Simulation summary

Ba2Br2CNP (Cm) was studied in MS2, where its formation enthalpy equals -1.38 eV atom⁻¹. Within r2SCAN meta-GGA, Ge4PoSTe2 (Fmm2) is found to have a volume of 27.2 Å³/atom. Within DFT (PBEsol), Ag2Al2Cu2MnZn (P4/mmm) (superlattice period 2 + 2) is found to have a calculated bandgap energy of 0.00 eV. Within PBEsol+DMFT, MAX-phase GaNTi2 is found to have a largest persistent d-electron local moment in the paramagnet of 0.105 Bohr magnetons, a highest instantaneous on-site magnetic moment of the d electrons of 1.548 Bohr magnetons and a mass enhancement factor of 1.174. Within r2SCAN meta-GGA, AgAuIn4 (P-3m1) (superlattice period 4 + 4) is found to have a formation enthalpy of -0.07 eV atom⁻¹. In2N (P6_3mc) was studied in DFT-LDA, where its D(E) averaged from about 0.4 eV below to about 0.4 eV above EF equals 0.265 states/eV per atom. Sr4Ag4AsPBi2 (P3m1) (1 + 1 superlattice) was studied in DFT (PBEsol), where its reflectance R at λ = 589 nm equals 55.00 %, its real refractive index (589 nm) equals 5.004, its k (589 nm) equals 2.905, its real refractive index (193 nm) equals 1.270 and its k (193 nm) equals 1.869. NaLiB2C2 (P-6m2) (2 + 2 superlattice) was studied in SevenNet-l3i5 (machine-learned potential), where its bulk modulus K equals 140 GPa. Ag2ScAlO4 (P2/c) (2 + 2 superlattice) was studied in AK13, where its effective mass of electrons equals 0.60 m_0. Ca2MoWO8 (P2/c) (2 + 2 superlattice) was studied in MVS, where its effective mass of electrons equals 3.45 m_0. SrMg2Cu (Cmcm) was studied in BEEF-vdW (remark: doubtful: it includes the strain energy of another functional's geometry), where its formation enthalpy equals -0.12 eV atom⁻¹. GaIrLiNi (F-43m) was studied in RPA@r²SCAN, where its formation enthalpy equals -0.37 eV atom⁻¹.